Computed values

We ran r²SCAN on Sn2Si3C3 [Pm] (on the lattice of Ge2Si3C3) and found that its lowest q = 0 optical phonon frequency ν_opt (minus sign if imaginary) is 82.28 cm-1.
When Cd2MgS3 [#156] (+3.6% biaxial strain in the (0001) plane) is calculated with GLLB-SC, the harmonic mean of the directional hole effective masses is 0.605 m_0.
When Sc3Al2N5 [R-3m] is calculated with BEEF-vdW, the average volume per atom is 10 Å^3/atom.
When Zr2RuVN4 [P3m1] is calculated with GGA-PBEsol, the lowest q = 0 optical phonon frequency ν_opt (minus sign if imaginary) is -215.3 cm-1.
When K3CrMo2O6 [C2/m] is calculated with GGA-PBEsol (remark: not the ground state), the calculated energy gap is 0.0 eV.
When InAuTe4 [#12] (-1.5% biaxial strain in the (001) plane) is calculated with GGA-PBEsol, the maximum first-shell bond length around indium is 2.995 angstrom and the lattice strain Δd/d0 of the (001) planes is 1.287 %.
We ran GGA-PBEsol on AlGaB2N4 [#8] and found that its B0 is 260 GPa.
When IrPS [#198] (+3.6% uniaxial strain along [001]) is calculated with HSE (remark: without LO-TO splitting), the top zone-centre optical mode is 482 cm-1.
When LiSbS2 [#62] is calculated with r2SCAN+D3(BJ), the lowest q = 0 optical phonon frequency ν_opt (minus sign if imaginary) is 16.59 cm-1.
When Lu4Sr2BaO9 [#146] is calculated with r²SCAN, the electron effective mass is 0.43 m_0.
We ran LDA on InFe2Re [#225] and found that its elastic tensor component C12 is 251.0 GPa, its elastic tensor component C44 is 82.92 GPa, its largest on-site spin moment is 0.927 μB, its Poisson's ratio νH in the Hill approximation is 0.433, its vL (polycrystal) is 4.813 km s⁻¹ and its vt (polycrystal) is 1.656 km s⁻¹.
When HfNb3CN3 [Pm-3m] is calculated with HSE, the mean density of states in a window of roughly ±0.2 eV centred on EF is 0.369 states/eV per atom.
When RuSeF [#156] is calculated with HSE (remark: doubtful), the calculated energy gap is 0.9 eV.
When BeMg2Se3 [#9] is calculated with HSE (remark: without LO-TO splitting), the top zone-centre optical mode is 473 cm-1.
We ran BLYP on Ag4SiGeTe6 [#8] (remark: doubtful: it includes the strain energy of another functional's geometry) and found that its heat of formation is -0.1 eV per atom.
When Ga7P3As3Sb [#160] is calculated with r²SCAN, the unit-cell edge length a is 3.988 angstrom, the length of lattice vector c is 68.49 angstrom, the density ρ is 4.898 g cm⁻³, the nearest-neighbor distance averaged over all atoms is 2.411 angstrom, the shortest Ga–X distance (X in the first shell) is 2.348 angstrom and the maximum first-shell bond length around gallium is 2.635 angstrom.